formula; symmetry; system; method; remark; substitutional energy [eV]
Ag3 N1 O3 Se1; R3c; oxygen-site germanium (Ge_{O}), substituted fraction x = 1/12; optB88-vdW; doubtful: it includes the strain energy of another functional's geometry; 0.88